Calculated properties

According to r2SCAN, an In vacancy close to the interface between HfO2 and the In-terminated InAs(001) surface (3.5 Å into the InAs from interface 2, the lower cation-terminated (001) face of InAs against HfO2, at a site bonded to 4 As) (remark: one site in one model; not converged with the cell's size; the same calculation in HSE06 missed its lab check) has an effective correlation energy U (charge -1) of 0.63 eV.
At the harmonic transition-state theory on rev-vdW-DF2 level, the reaction CH3OH* → CH2OH* + H* on Ir(111) precovered with 1.9 hfac per nm² (1.61 nm² cell, hfac: hexafluoroacetylacetonate) (remark: this method missed its lab check on clean surfaces' barriers; any barrier to entering the layer is left out) shows a log10 of the reaction probability per collision from the gas (300 °C, if the layer doesn't block it) of -4.3.
At the r2SCAN+rVV10 level, the reaction Cd* + 2 F* + 2 CH3OH(g) → Cd vacancy + Cd(OCH3)2(g) + 2 HF(g) at a top Cd atom (originally bonded to 7 F) on CdF2(111) (1.50 nm² cell) (remark: this method missed its lab check on which materials etch) shows an overall reaction energy per atom removed of 5.62 eV.
According to binary-encounter-Bethe (BEB) theory on G0W0 levels//ωB97X-D3(BJ), gaseous ReOF2 (name: difluorooxorhenium) (remark: not checked against measurements) has a peak total electron-impact ionization cross section of 8.67 Å² and an electron energy at the peak of the ionization cross section of 97 eV.
At the HSE06 on r2SCAN geometries level, the metal atom (of those within 4 Å) whose 1s level changes most at an O vacancy (charge +2) in amorphous InGaZnO4 (remark: such values missed their lab check; a learned potential made the glass; some sites include a lasting rearrangement of the glass) shows a size of the quadrupole coupling C_Q of ⁶⁷Zn (mean over 36 sites where that is Zn) of 36.5 MHz, a size of the quadrupole coupling C_Q of ⁶⁷Zn (lowest of 36 sites where that is Zn) of 11.6 MHz, a size of the quadrupole coupling C_Q of ⁶⁷Zn (highest of 36 sites where that is Zn) of 59.0 MHz, a scatter (1σ) of the size of the quadrupole coupling C_Q of ⁶⁷Zn (over 36 sites where that is Zn) of 14.2 MHz, a size of the quadrupole coupling C_Q of ⁶⁷Zn (mean over the 13 sites where it's bonded to 3 O) of 51.2 MHz and a size of the quadrupole coupling C_Q of ⁶⁷Zn (mean over the 23 sites where it's bonded to 4 O) of 28.2 MHz.
At the PBEsol on HSE06 geometries level, the complex formed by Ga replacing Zr and a missing O atom in monoclinic ZrO2 (charge -2, spin 1/2, on the O site with 3 Zr at a mean 2.09 Å, about C1 symmetry, nucleus: Zr with 7 O at 2.09 to 2.27 Å, 3.36 Å from the atom with the most spin) shows a net spin on the atom (in its Voronoi cell) of 0.092 electrons.
At the RPBE on r2SCAN geometries level, an Pd atom occupying an Mo site in amorphous MoN (mean over sites) (remark: not checked against measurements; a learned potential made the glass) shows a substitution energy (against bulk Pd and bulk Mo) of 1.78 eV.
At the r2SCAN ΔSCF on r2SCAN+rVV10 geometries level, a C atom (in C2H6AlCl; bonded to 3 H and Al; one of 2 alike) of reacted AlMe2Cl (turned into C2H6AlClF (with F from the slab, on Si)) on fluorine-terminated silicon (111) with one fluorine atom on each outermost silicon atom (coverage 0.87 per nm²) (remark: its lab check passed, but had no case like this; an idealized termination; other products may be lower) shows a core-level C 1s binding energy (from the vacuum level of the adsorbate-free surface, calibrated to one measured line) of 289.10 eV.
According to HSE06-D3(BJ)//r2SCAN+rVV10, the ligand transfer O* + SOCl2 → O-SOCl* + Cl*, which hands Cl to a top Sc atom (originally bonded to 5 O) on clean Sc2O3(111) slab with the bixbyite structure (1.67 nm² cell) (remark: not checked against measurements) has an adsorption energy before reaction (negative if bound) of -1.10 eV.
According to rev-vdW-DF2, the reaction MoH2Cp2* → MoHCp2* + H* on Mo(111) (remark: this method missed its lab check; an adsorbate's ring lies on the surface, and has nearly left its metal; it probably has a faster way to split; the top lies below the separated reactants or products) has an activation barrier from the adsorbed reactant of 0.01 eV.
According to r2SCAN ΔSCF on r2SCAN+rVV10 geometries, a surface N atom (bonded to 2 Si, and to Si of the adsorbate; 0.3 Å below the adsorbate-free surface's top heavy atom) beside reacted Si2Cl6 (split into Cl4Si2 (on N and Si) and 2 × Cl (on Si)) on bare β-Si3N4(0001) (coverage 0.67 per nm²) (remark: its lab check passed, but had no case like this; the surface is metastable, as it has a lower form; other products may be lower) has a core-level N 1s binding energy (from the vacuum level of the adsorbate-free surface, calibrated to one measured line) of 403.07 eV, a core-level N 1s binding-energy shift (relative to the substrate's own line) of 0.43 eV, an initial-state part of the N 1s shift (relative to the substrate's own line) of 0.56 eV and a final-state (screening) part of the N 1s shift (relative to the substrate's own line) of -0.13 eV.
At the PBE0-D3(BJ)//ωB97X-D3(BJ) level, the gas-phase dissociative ionization e⁻ + Y(NH2)(NEtMe)2 → Y(NH2)(NEtMe)⁺ (rearranged) + NEtMe + 2 e⁻ (remark: not checked against measurements) shows a thermochemical threshold energy at 0 K of 8.53 eV.
According to LDA on r2SCAN+rVV10 geometries, a shorted capacitor of wurtzite Al0.67Sc0.33N (0001) on Mo(110) and under W(110) (8 cation planes thick, ordered alloy with zigzag chains of the rarer cation, bcc Mo and bcc W strained to fit the film, abrupt single-domain model, polarized away from the top interface) (remark: the same calculation in HSE06 missed its lab check) has an electron barrier (interface that the polarization points away from) of 0.70 eV, an electron barrier (interface that the polarization points toward) of 1.10 eV, a hole barrier (interface that the polarization points away from) of 2.10 eV and a hole barrier (interface that the polarization points toward) of 1.70 eV.
According to HSE06 on r2SCAN geometries, an O atom (bonded to 3 Ga at 1.83 to 2.01 Å) (the 3rd highest in coupling of 5 such) in Ga2O3 (amorphous) (defect-free, quenched sample 6) (remark: such values missed their lab check; a learned potential made the glass) has a quadrupole coupling C_Q of ¹⁷O of 5.85 MHz.
According to RPBE//rev-vdW-DF2, decomposition of adsorbed Si(CH3)3 to adsorbed Si(CH3)2 and adsorbed CH3 on the Pt(111) surface has an activation barrier from the adsorbed reactant of 0.60 eV.
At the DD-PBE0 on HSE06 geometries level, the complex formed by a Si-on-C antisite defect and a F interstitial in 4H-SiC in P6_3mc (4H polytype, charge 0, spin 1/2, on the hexagonal site of C, about Cs symmetry, nucleus: Si with 3 C at 1.84 to 1.91 Å, 1 F at 2.07 Å and 1 Si at 2.22 Å, 2.22 Å from the atom with the most spin) (remark: this charge is never the stable one; the isotropic part lacks core polarization) shows an isotropic ²⁹Si hyperfine coupling a of -41.2 MHz and an axial ²⁹Si hyperfine coupling b (A∥ = a + 2b) of -13.5 MHz.
At the HISS level, Tc replacing Si in alpha-quartz SiO2 (net spin 1 μB at charge +2 and 2 μB at charge +1) (remark: this method missed its lab check) shows a transition level above valence band (+2/+1) of 0.93 eV and a transition level below conduction band (+2/+1) of 8.04 eV.
At the r2SCAN+rVV10 level, a single Re atom adsorbed on Ag(111) shows a distance to the nearest Ag atom (at the easiest hop's saddle) of 2.66 Å, a height above the clean surface's outermost atom (at the easiest hop's saddle) of 2.04 Å, a Bader charge (at the easiest hop's saddle) of 0.21 e and a magnitude of its Hirshfeld spin moment (at the easiest hop's saddle) of 4.44 μB.
At the PBEsol with a finer k-mesh on r2SCAN+rVV10 geometries level, a shorted capacitor of tetragonal (P4mm) BaTiO3 (001) between Pt(001) electrodes (25 cation planes thick, ending in BaO, fcc Pt strained to fit the film, abrupt single-domain model) (remark: the same calculation in r2SCAN+rVV10 missed its lab check; includes any change in the interface's bonding) shows a change in the electron barrier on polarization switching (pointing away from the electrode minus toward it) of -0.48 eV.
According to r2SCAN+rVV10, the reaction Ge-S + H2S → Ge-SH + H-S of one molecule with one Ge-S bond in amorphous phase of GeS2 (at one 2.21 Å bond picked as typical, with the attacked Ge bonded to 4 S, and the leaving S to 2 Ge at an angle of 98° to the bond, at the transition state) (remark: a learned potential made the glass) has an imaginary wavenumber with the rest of the glass held still of 692 cm-1, a distance from the attacked Ge to the leaving S of 2.49 Å, a distance from the attacked Ge to the molecule's S of 2.44 Å, a distance from the molecule's S to the transferred H of 1.69 Å and a distance from the leaving S to the transferred H of 1.57 Å.
At the RPBE on r2SCAN geometries level, Ti on Rh's site in RhAl in Pm-3m (remark: not checked against measurements) shows a solution energy (against bulk Ti and bulk Rh) of 2.22 eV.
According to r2SCAN+rVV10, (Ca, Ge) co-doped layered hexagonal GaN with 4.17% Ca and 4.17% Ge on the cation sites, layers held flat (stress-free, one quasi-random Ga44Ca2Ge2N48 cell) has a mean Bader charge of Ga of 1.70 e, a mean Bader charge of Ca of 1.42 e, a mean Bader charge of Ge of 2.10 e and a mean Bader charge of N of -1.70 e.
According to PBEsol ΔSCF on HSE06 geometries, an O atom (bonded to 2 Si at 1.60 to 1.64 Å with an angle of 118°; 1.5 Å into the amorphous SiO2 from the interface) in a stack of a-SiO2 on (001)-oriented β-Ga2O3 (remark: atoms' shifts narrowly missed their lab check; one small model of the interface; includes this model's interface dipole) has a core-level O 1s binding-energy shift (relative to the mean line inside the β-Ga2O3) of 0.79 eV, an initial-state part of the O 1s shift (relative to the mean line inside the β-Ga2O3) of -0.45 eV and a final-state (screening) part of the O 1s shift (relative to the mean line inside the β-Ga2O3) of 1.24 eV.
According to HSE06 on r2SCAN+rVV10 geometries, a freestanding (010)-oriented HfO2 thin film 2 cation layers thick, cut from the ferroelectric orthorhombic Pca2_1 phase (polar axis c, in-plane lattice relaxed, with areas as cut, bare) (remark: not checked against measurements; the film left that phase as it relaxed, and what it became depends on the search) has an excess energy per surface area (mean of both faces, relative to the crystal) of 0.671 J/m² and an energy relative to the bulk monoclinic (P21/c) phase of 623.6 meV per cation.
At the r2SCAN+rVV10 level, rutile-phase TiO2 containing 1 Y and 1 V in place of Ti atoms per 16 formula units (lowest arrangement found, stress-free, space group P1, the ideal rutile cell's axes a ≤ b) (remark: not checked against measurements; the rutile cell can't hold a distortion that may lower it) shows a lattice constant a of 4.614 Å, a lattice constant b of 4.615 Å, a lattice constant c of 2.983 Å, a volume per formula unit of 31.76 Å³ and a largest deviation of a cell angle from 90° of 0.8 degrees.
According to PBEsol, F randomly substituted for N in TiN in Fm-3m (2.9 per 100 lattice sites, or 6% of the N sites) has a shortest distance from F to the nearest F of 2.75 Å, a shortest distance from F to the nearest N of 2.87 Å, a shortest distance from F to the nearest Ti of 2.13 Å, a shortest distance from N to the nearest N of 2.89 Å, a shortest distance from N to the nearest Ti of 1.92 Å and a shortest distance from Ti to the nearest Ti of 2.74 Å.
According to HSE06 on r2SCAN geometries, an O atom (bonded to 1 In and 2 Zn at 1.91 to 2.10 Å) in amorphous oxide of In and Zn in the atomic ratio 2:1 (defect-free, quenched sample 5) (remark: such values missed their lab check; a learned potential made the glass) has a quadrupole coupling C_Q of ¹⁷O of 4.16 MHz.
According to HSE06, the complex formed by a missing Ga atom and a F interstitial in wurtzite GaN in P6_3mc (net spin 2 μB at charge 0 and 1 μB at charge -1) (remark: the same atoms are lower as another defect; the spin is unsure; the carrier changes its orbital on the way; such barriers missed their lab check, and real ones can be far lower) has a Marcus capture barrier (electron capture at charge 0) of 0.53 eV.
According to LC-ωPBE-D3(BJ)/SMD//B3LYP-D4, the aqueous oxidation of the Si-H bond of SiH(NH2)2-H (a cluster model of hydrogen-rich nitride or polysilazane) by peracetic acid (3 further explicit waters, etchant at 1 mol/L, multistep oxidation) (remark: this method missed its lab check; no saddle was found, so a constrained structure stands in for it; in ωB97M-V/SMD it lies below a neighboring minimum, so is no barrier from that side) has a Gibbs energy of the first transition state relative to the separated reactants (Si-O forms, 25 °C) of 26.3 kJ/mol.
According to RPBE//rev-vdW-DF2, SiCl4 adsorbed on Si-terminated C54-TiSi2(111) precovered with 3.7 CH3CH(CH3)O per nm² (1.36 nm² cell) (remark: the same calculation in rev-vdW-DF2 missed its lab check on clean surfaces; the surface itself rearranges) has an adsorption energy (negative if bound) of 0.24 eV and a change in adsorption energy from the clean surface (positive if weaker) of 0.02 eV.
At the HSE06 level, an As interstitial in ordered Sc0.125Al0.875N in Cm (an ordered alloy) (remark: a lower state may be missing; not converged with the cell's size; this method missed its lab check on levels) shows an emission width at 300 K (hole capture at charge -1) of 0.54 eV.
At the G0W0@ωB97X-D3(BJ)//ωB97X-D3(BJ) level, gaseous SbH2(NMe2) (name: (dimethylamido)dihydridoantimony) (remark: not checked against measurements) shows a binding energy of occupied level 8 (counted from the highest, with levels of like energy grouped) of 15.5 eV, a binding energy of occupied level 9 (counted from the highest, with levels of like energy grouped) of 18.2 eV, a binding energy of occupied level 10 (counted from the highest, with levels of like energy grouped) of 20.4 eV, a binding energy of occupied level 11 (counted from the highest, with levels of like energy grouped) of 22.9 eV and a binding energy of occupied level 12 (counted from the highest, with levels of like energy grouped) of 27.5 eV.